Simulation summary

ScMgGaSn [Pmmm] by DFT (r2SCAN) => ħω_p 5.77 eV, Fermi-surface rms average of v$_{F}$ 8.08 ×10⁵ m/s, bulk resistivity × electron mean free path 12.5 ×10⁻¹⁶ Ω m², minimum plasma energy ħω_p 5.66 eV, highest plasma frequency ω$_{p}$ in any direction 5.92 eV, ρλ along the most favorable axis 11.7 ×10⁻¹⁶ Ω m²
Ba$_{3}$In$_{3}$Al [C2/m] by DFT (r2SCAN) => ħω_p 2.38 eV, Fermi-surface rms average of v$_{F}$ 3.98 ×10⁵ m/s, bulk resistivity × electron mean free path 36.1 ×10⁻¹⁶ Ω m², minimum plasma energy ħω_p 1.09 eV, highest plasma frequency ω$_{p}$ in any direction 3.62 eV, ρλ along the most favorable axis 16.0 ×10⁻¹⁶ Ω m²
HfZr$_{2}$NiPd$_{3}$As$_{4}$ [Pm] by DFT (r2SCAN) => ħω_p 0.97 eV, Fermi-surface rms average of v$_{F}$ 2.26 ×10⁵ m/s, bulk resistivity × electron mean free path 127 ×10⁻¹⁶ Ω m², minimum plasma energy ħω_p 0.65 eV, highest plasma frequency ω$_{p}$ in any direction 1.21 eV, ρλ along the most favorable axis 77.5 ×10⁻¹⁶ Ω m²
BaZnAs$_{2}$ [Cmcm] by r2SCAN+rVV10 => ħω_p 4.81 eV, Fermi-surface rms average of v$_{F}$ 9.63 ×10⁵ m/s, bulk resistivity × electron mean free path 22.1 ×10⁻¹⁶ Ω m², minimum plasma energy ħω_p 0.82 eV, highest plasma frequency ω$_{p}$ in any direction 6.75 eV, ρλ along the most favorable axis 11.6 ×10⁻¹⁶ Ω m²
Pd3Bi2As [Cmc21] by DFT (r2SCAN) => ħω_p 3.60 eV, Fermi-surface rms average of v$_{F}$ 5.07 ×10⁵ m/s, bulk resistivity × electron mean free path 20.7 ×10⁻¹⁶ Ω m², minimum plasma energy ħω_p 2.88 eV, highest plasma frequency ω$_{p}$ in any direction 4.01 eV, ρλ along the most favorable axis 17.4 ×10⁻¹⁶ Ω m²
PuIBr [C2/m] by r2SCAN+rVV10 => ħω_p 0.64 eV, Fermi-surface rms average of v$_{F}$ 0.95 ×10⁵ m/s, bulk resistivity × electron mean free path 162 ×10⁻¹⁶ Ω m², minimum plasma energy ħω_p 0.12 eV, highest plasma frequency ω$_{p}$ in any direction 0.80 eV, ρλ along the most favorable axis 104 ×10⁻¹⁶ Ω m²
Co$_{3}$Pt [I4/mmm] by DFT (r2SCAN) => ħω_p 6.37 eV, Fermi-surface rms average of v$_{F}$ 4.89 ×10⁵ m/s, bulk resistivity × electron mean free path 7.64 ×10⁻¹⁶ Ω m², minimum plasma energy ħω_p 6.29 eV, highest plasma frequency ω$_{p}$ in any direction 6.51 eV, ρλ along the most favorable axis 7.59 ×10⁻¹⁶ Ω m²
Nb$_{6}$BiSb [Pm$\bar{3}$] by DFT (r2SCAN) => ħω_p 2.21 eV, Fermi-surface rms average of v$_{F}$ 3.31 ×10⁵ m/s, bulk resistivity × electron mean free path 35.6 ×10⁻¹⁶ Ω m²